formula	symmetry	case	method	remark	result
h-BN	-	B–N defect pair (B_N–N_B), at the measured lattice, charge +1, spin 1/2, about Cs symmetry, nucleus: B with 2 N at 1.38 to 1.41 Å and 1 B at 1.69 Å, 2.41 Å from the atom with the most spin	HSE06	in a test radical the isotropic part was over 25% off the all-electron value	boron-11 hyperfine tensor eigenvalue closest to zero -5.57 MHz; principal ¹¹B hyperfine coupling constant with the second-largest absolute value -7.66 MHz; boron-11 HFC principal value (largest in magnitude) -12.0 MHz; core-polarization contribution to the ¹¹B isotropic hyperfine coupling constant -0.53 MHz
a-In–Ga–Zn–O with cation ratio In:Ga:Zn = 3:1:2	-	O atom (bonded to 2 In, 1 Ga and 1 Zn; 3.23 Å from the defect) at an O vacancy holding one H (charge -1; as H on metal; the missing O was bonded to 3 In; nearest metals In at 1.9 Å, In at 2.2 Å, In at 2.2 Å, Zn at 3.5 Å and Zn at 3.5 Å)	r²SCAN	such values missed their lab check; a learned potential made the glass; it may ionize in a larger cell; metals trap two of the electrons, and in HSE06 such forms are almost never as stable as charge +1; includes a lasting rearrangement of the glass	C_Q(¹⁷O) -2.23 MHz; EFG asymmetry parameter η 0.74
trigonal Te	P3121	interstitial Mo	HSE06	an unsure finite-size correction; a lower state may be missing; a charge may not be stable; this method missed its lab check on levels	zero-phonon line energy E_ZPL for capture of an electron by the defect with charge +2 0.36 eV; Franck-Condon shift dFC for capture of an electron by a center of charge +2 0.12 eV; ⟨ħω⟩ (e⁻ capture, initial q = +2) 9 meV; lower bound on the HR factor for electron capture at charge +2 12.8; classical ΔEb for nonradiative electron capture at charge +2 0.13 eV; luminescence band maximum for radiative capture of an electron by the defect with charge +2 0.24 eV
SiH2I adsorbed on the I-precovered (5.2 nm⁻²), Ni/Si-terminated NiSi(111) surface	-	supercell area of 1.16 nm²	RPBE//rev-vdW-DF2	the same calculation in rev-vdW-DF2 missed its lab check on clean surfaces; an adsorbed state may be short-lived	formation energy (gas-phase references: SiH4, HI, H2) 0.48 eV; change in adsorbate binding energy from the clean surface (positive = weakened, negative = strengthened) 1.64 eV
hydroxylated monoclinic ZrO2(001) slab carrying 7.5 bridging OH groups per square nanometer	-	band of the bend of OH bonded to two Zr (the 4th highest in wavenumber of 4 such; one mode per cell) at the reacting site after the step O-H* + MoO2Cl2 → O-MoO2Cl* + HCl, 1.1 nm² surface cell	rev-vdW-DF2	such values missed their lab check in r2SCAN+rVV10; the product may have lower forms; less sure, as it couples to atoms that were held	harmonic wavenumber 620 cm^-1
reaction Co(iPr-amd)2* → Co(CH3CH(CH3)NC(CH3)NC(CH3)CH3)(iPr-amd)* + H* on Co/Si-terminated CoSi(100) precovered with 20.5 Co per nm²	-	1.56 nm² cell, iPr-amd: N,N'-diisopropylacetamidinate	harmonic transition-state theory on r2SCAN+rVV10//rev-vdW-DF2	the same calculation in rev-vdW-DF2 missed its lab check on clean surfaces' barriers; the energy of spin polarization is rev-vdW-DF2's; the slab's lower magnetic state isn't used; may be too fast, as any rise to the separated fragments isn't counted; may be off by tenths of an eV, from the treatment of spin; may be bound too weakly, as this method favours another spin	lg(k_fwd/s⁻¹) at 200 °C 6.9; lg(k_fwd/s⁻¹) at 300 °C 7.9; lg(k_fwd/s⁻¹) at 400 °C 8.7
β-Si3N4(0001) surface with NH2 and NH densities of 6.0 and 6.0 nm⁻², then with 1.3 nm⁻² of HF added	-	recoil ejection of H from the surface, kick along the outward normal to the H atom and not to its ligands, which has 1 H-F bond to the surface or its ligands and lies 1.54 Å below the highest atom, 1.50 nm² cell at 0 K	HSE06 on r2SCAN geometries	not checked against measurements	energy required to fully detach neutral H without re-optimisation of any atomic positions 5.63 eV
(001) facet of monoclinic-phase HfO2, fluorinated to 7.6 bridging F per nm²	-	C atom (in C4F5; bonded to 2 F and C; one of 2 alike) of reacted hexafluorobutadiene (split into C4F5 (on Hf and O) and F (on Hf)), areal coverage of 0.95 per square nanometer	r2SCAN ΔSCF on r2SCAN+rVV10 geometries	not checked against measurements; one of several forms of this termination; the surface is metastable, as it has a lower form; other products may be lower	ΔBE(C 1s) vs. C bonded to 2 F and C in C4F6(g) -0.92 eV; C 1s chemical shift in the initial-state approximation, referenced to carbon bonded to 2 F and one C in the free C4F6 molecule 0.46 eV; C 1s BE shift due to final-state effects (ref. C bound to 2 F and C in C4F6 vapour) -1.38 eV
CTa	Fm-3m	-	PBEsol on rescaled r2SCAN geometries	not checked against measurements	area-normalized bulk ballistic conductance G_bal/A along [111] at room temperature 1.15 ×10¹⁵ S/m²
diamond(111), with one H on each top C atom, after adsorbing 9.1 O per nm²	-	0.88 nm² supercell	rev-vdW-DF2//r2SCAN+rVV10	r2SCAN+rVV10 missed its lab check on level shifts	vacuum level shift relative to the unmodified surface, referenced to the electrostatic potential deep in the slab 1.15 eV
iPrOH adsorbed on hydroxylated bixbyite In2O3(111), with 3.4 bridging OH per nm²	-	undissociated, 0.56 molecules/nm²	r2SCAN+rVV10	not checked against measurements	adsorption energy, negative when adsorption is favourable -1.32 eV
the reaction AlH(acac)* → Al(acac)* + H* on Al/Ru-terminated RuAl(110)	-	acac: acetylacetonate	rev-vdW-DF2	this method puts whole depositions too far uphill	reaction energy with each species adsorbed separately 0.19 eV
the reaction Ni(C2H5)Cl* → NiCl* + C2H5* on Al-terminated Ni2Al3(10-11)	-	-	optB88-vdW//rev-vdW-DF2	the same calculation in rev-vdW-DF2 missed its lab check	activation barrier relative to the adsorbed reactant 0.52 eV
AbA BcB-stacked Janus bilayer WSSe (S-W-Se/Se-W-S)	-	biaxially strained by +2%, stacking written from the bottom layer up, anion sites capitalized	optB86b-vdW	not checked against measurements	calculated VBM–CBM gap 1.18 eV
AlN	-	Ni on the Al site, charge state -1, 2 unpaired electrons, free-carrier scattering neglected, defect concentration 1 × 10²⁰ cm⁻³	HSE06 (partly with r2SCAN force constants) + T-matrix and Boltzmann transport	the same calculation in r2SCAN missed its lab check on dopants that give free carriers; the defect's scattering is probably a little low; leaves out scattering by the defect's spin or reorientation; from a small supercell, whose images affect the defect strongly; the force constants are rough	lattice thermal conductivity perpendicular to the c axis at room temperature 117 W/(m·K); lattice thermal conductivity along the c axis at room temperature 126 W/(m·K)
hydroxylated alpha-phase Al2O3(0001) carrying 5.1 on-top OH and 5.1 bridging OH per nm²	-	etch step *Al + *OH + HCl(g) + H2O(g) → *Al-Cl + H2O(g) + H2O(g) (HCl turning OH into H2O, with H2O as the proton's relay), cell area 1.37 nm²	r2SCAN+rVV10	not checked against measurements	total adsorption energy of the two co-adsorbed reactants (negative for exothermic adsorption) -1.40 eV; relative energy of the separated products (separated reactants = 0) -0.23 eV; energy of the separated products relative to the separated reactants for the best site found -0.33 eV; reaction energy from separated reactants to adsorbed products -2.06 eV; energy cost of releasing both volatile products from the surface into the gas phase 1.83 eV
C monomer on monolayer MoTe2	-	-	r2SCAN+rVV10	this method missed its lab check on barriers; the adatom is metastable, as it's lower once it enters or rearranges the surface; it may sink or react before it hops; assumes that the spin changes freely along the path	ΔE_hop, easy direction 1.719 eV
bond cleavage in WCl6* forming WCl5* + Cl* on Si-terminated tetragonal WSi2(112) after preadsorption of 6.4 Cl atoms nm⁻²	-	supercell area of 1.24 nm²	RPBE//rev-vdW-DF2	the surface itself rearranges; it may split as it lands; a ligand has nearly left the adsorbed molecule; the layer has a lower arrangement that the search missed; the barrier may be too high, as the path starts above the reactants' lowest state; the layer rearranges into a higher form than its reference, and a lower one may exist; may include a further rebuilding of the surface; the reactant is unbound in this method, so this means little	activation barrier relative to the adsorbed reactant 0.87 eV
GaN	-	Si–vacancy defect pair (Si_Ga–Va_Ga), net magnetization 2 μB (q = 0), 1 μB (q = -1)	HSE06	the spin is unsure	ΔQ (0/-1) 1.72 amu^½ Å; maximum atomic displacement between charge states 0 and -1 0.12 Å
ordered GeSe0.75S0.25	P-1	interstitial O atom, ordered compound, μi set to the pure elements	rev-vdW-DF2 with HSE06 band edges	a lower state may be missing; not checked against measurements	E_form (EF at midgap) -1.29 eV; most stable charge state with the Fermi level at midgap 0.00 e
the reactant complex of the gas-phase ligand exchange Mo((CH3)3CN)2(N(CH3)2)2 + Al(CH3)3 → Mo((CH3)3CN)2(N(CH3)2)(CH3) + Al(N(CH3)2)(CH3)2	-	singlet	PW6B95-D3(BJ)//ωB97X-D3(BJ)	not checked against measurements	relative enthalpy at 298 K (vs. separated reactants) -111.9 kJ mol⁻¹
a Si dangling bond (backed by two Si and one O) with added O near the interface of HfO2/SiO2 on Si(001)	-	0.6 Å into the Si from interface 1, the upper (001) face of Si against SiO2	TASK	one site in one model; one charge is only metastable; a lower structure may be missing; the passivant also bonds to other atoms; the defect moves or rebonds away from this site; the same calculation in HSE06 missed its lab check	trap energy ET − EV for the +1/0 transition, referenced to the Si valence band 1.40 eV
bond-breaking step RuOF4* → RuF4* + oxygen adatom on ruthenium (0001) with a preadsorbed C2H5 density of 4.9 nm⁻²	-	supercell area of 1.02 nm²	harmonic transition-state theory on r2SCAN+rVV10//rev-vdW-DF2	the same calculation in rev-vdW-DF2 missed its lab check on clean surfaces' barriers; the layer has a lower arrangement that the search missed; the saddle has no imaginary mode on a rigid slab; the search may have missed a lower arrangement of the layer; may be too fast, as any rise to the separated fragments isn't counted	lg(k_fwd/s⁻¹) at 200 °C 10.1; lg(k_fwd/s⁻¹) at 300 °C 10.6; lg(k_fwd/s⁻¹) at 400 °C 10.9
Ga–As oxidation by H2O2(aq) in GaAs modeled as the Ga(OH)2(H2O)-AsH2 cluster	-	with 1 more explicit water and 1 M etchant, oxidation over multiple steps	ωB97M-V/SMD//B3LYP-D4	this method missed its lab check; includes the metal's uptake of water; the metal may hold too few waters	electronic energy of the first transition state relative to the separated reactants (Ga-O forms and Ga-O breaks) -22.4 kJ/mol; electronic energy ΔE of intermediate 1 (bond unbroken, new ligand other than H₂O on the metal centre) with respect to the free reactants -36.9 kJ mol⁻¹; ΔE_elec of transition state TS2 (3-fold H transfer) vs. separated reactants 43.3 kJ mol⁻¹; electronic energy of the second reaction intermediate referenced to the free reactants (before bond cleavage, metal bearing a new non-water ligand) -10.3 kJ mol⁻¹